Simulation summary

Within rev-vdW-DF2, Rh(cyclo[CH2CHCHCHCHCH])(MeCp) adsorbed on Rh(211) (remark: a bond is so stretched that an adsorbate may be little more than its pieces) is found to have a shortest bond from adsorbate Rh to surface Rh of 2.57 Å, a shortest bond from adsorbate C to surface Rh of 2.14 Å, a longest C-C bond length within the adsorbate of 1.53 Å and a Rh-C bond length within the adsorbate of 2.10 Å. The mean spectrum of 8 random O atoms in amorphous In-Ga-Zn oxide (In:Ga:Zn = 1:2:1) (defect-free, quenched sample 1, 1 eV broadening, energy scale calibrated to ZnO's measured peak) was studied in r2SCAN with half a core hole (remark: not checked against measurements; a learned potential made the glass), where its peak cross-section of the O K-edge absorption (the only peak) equals 1.06 Mb. a single Hf_Si defect 4.5 Å beneath the Si-terminated IrSi(011) surface (indexed with b < a < c) was studied in rev-vdW-DF2 (remark: this method missed its lab check on pure metals; a whole plane shifted sideways, so it may depend on the slab's size), where its substitution energy (Hf taken from solid Hf, Si returned to solid Si) equals 0.25 eV. Within HSE06 ΔSCF on r2SCAN+rVV10 geometries, a surface O atom (bonded to 2 Hf, and to Hf of the adsorbate; 0.6 Å below the adsorbate-free surface's top heavy atom) beside the adsorbed product of the step (O)2HfCl2* + H2O → (O)2HfCl(OH)* + HCl (earlier: HfCl4 binds at O-H and loses Cl as HCl, then the grafted group loses Cl as HCl to another O-H) on surface-hydroxylated m-HfO₂(1̄11) (2.3 OH_t and 2.3 OH_br per nm²) (surface coverage 0.76 nm⁻²) (remark: its lab check passed, but had no case like this; the product may have lower forms) is found to have a core-level O 1s binding energy (from the vacuum level of the adsorbate-free surface, calibrated to one measured line) of 535.68 eV and a core-level O 1s binding-energy shift (relative to the substrate's own line) of 0.49 eV. Si(OEt)4 adsorbed on α-cristobalite SiO2(101) with 2.4 OSiMe3 and 2.4 OH per nm² (coverage 0.61 per nm², intact) was studied in r2SCAN+rVV10 (remark: not checked against measurements; one of several forms of this termination), where its adsorption energy (negative if bound) equals -0.91 eV. Within detailed balance with unit sticking on rev-vdW-DF2, CH₃N(CH₃)CH₂CHCH₂ on Al-terminated θ-CuAl₂(001) (remark: this method missed its lab check on binding energies) is found to have a log10 of the desorption rate constant in s⁻¹ (200 °C) of -0.4, a log10 of the desorption rate constant in s⁻¹ (300 °C) of 3.0 and a log10 of the desorption rate constant in s⁻¹ (400 °C) of 5.4. the gas-phase abstraction Rh(Me-amd)(CO)2 + H → Rh(CH3NC(CH2)NCH3)(CO)2 + H2 (Me-amd: N,N'-dimethylacetamidinate) was studied in transition-state theory with Eckart tunneling on r2SCAN-D4//ωB97X-D3(BJ) (remark: not checked against measurements), where its log10 of the rate constant in cm³ molecule⁻¹ s⁻¹ (100 °C, high-pressure limit) equals -11.7, its log10 of the rate constant in cm³ molecule⁻¹ s⁻¹ (200 °C, high-pressure limit) equals -11.6, its log10 of the rate constant in cm³ molecule⁻¹ s⁻¹ (300 °C, high-pressure limit) equals -11.5 and its log10 of the rate constant in cm³ molecule⁻¹ s⁻¹ (400 °C, high-pressure limit) equals -11.4. a single gas-phase pair of neutral Fe and La atoms (zero of energy at infinitely separated atoms, lowest electronic state obtained) was studied in scalar-relativistic PBE0 (remark: not checked against measurements), where its interaction energy (0.7 Å apart) equals 660.2 eV, its interaction energy (0.8 Å apart) equals 388.8 eV, its interaction energy (0.9 Å apart) equals 227.2 eV, its interaction energy (1 Å apart) equals 133.0 eV, its interaction energy (1.1 Å apart) equals 78.21 eV and its interaction energy (1.2 Å apart) equals 45.78 eV. Te:HfO₂ in the non-polar Pbcn phase, 3.12% Te on cation sites (zero stress, one Hf₃₁TeO₆₄ special quasirandom structure (SQS)) was studied in r²SCAN (remark: not checked against measurements), where its energy relative to the polar Pca21 phase equals 25.6 meV per formula unit. Zr:HfO₂ (monoclinic P21/c, 50% cation substitution, adjacent cation planes ⊥ polar-phase a axis filled in sequence) (fully relaxed Hf₁₆Zr₁₆O₆₄ supercell) was studied in LDA, where its calculated band gap (counting any defect levels) equals 3.65 eV. A surface Co atom (bonded to 7 Si, and to Cl of the adsorbate; 0.5 Å below the adsorbate-free surface's top heavy atom; one of 2 alike) beside reacted SOCl2 (split into OS (on Co and Si) and 2 × Cl (on Co and Si)) on adsorbate-free (111) surface of CoSi₂ with Si/Co/Si as its top three atomic layers (surface coverage 0.91 nm⁻²) was studied in RPBE ΔSCF on r2SCAN+rVV10 geometries (remark: its lab check passed, but had no case like this; other products may be lower), where its core-level Co 2p3/2 binding-energy shift (relative to the substrate's own line) equals -0.27 eV. Within r²SCAN, a Zn atom (bonded to 4 O; 3.85 Å from the defect) at interstitial H (charge -1; as H on metal; nearest metals Ga at 1.6 Å, Ga at 2.0 Å, In at 2.6 Å, Zn at 3.5 Å and Zn at 3.5 Å) in a-InGaZnO₄ obtained at a quenching rate of 270 K ps⁻¹ (remark: not checked against measurements; a learned potential made the glass; usually not the lowest form at this charge; without the cell's charged background, about 0.2 eV higher per unit of positive charge; with the core hole its sign may differ) is found to have an initial-state Zn 1s binding-energy shift (relative to its element's mean in the defect-free film) of -0.34 eV and an initial-state Zn 1s binding-energy shift (relative to the same atom without the defect) of -0.08 eV.